Calculated properties

Within HSE06, Zn$_2$Cd$_4$Se$_5$Te (Cm) is found to have a unit-cell edge length a of 15.88 Å, a b of 4.284 Å, a unit-cell parameter c of 10.24 Å, a density ρ of 5.457 g/cc, a mean nearest-neighbor separation of 2.566 Å and an interaxial angle β in the conventional cell of 105.4 degrees.
Al$_5$C$_3$N (P6$_3$mc) (+1% biaxial strain in the (0001) plane) was studied in r²SCAN, where its unit-cell edge length a equals 3.322 Å, its unit-cell parameter c equals 21.62 Å, its density ρ equals 2.973 g/cc, its mean nearest-neighbor separation equals 1.930 Å, its shortest bond length from Al to its first coordination sphere equals 1.840 Å and its longest Al–neighbour distance in the first coordination sphere equals 2.124 Å. As measured, unstrained Al5C3N (P63mc) has a = 3.281, c = 21.67 Å (X-ray diffraction) and a density of 3.039 g/cm³ (X-ray density, X-ray diffraction).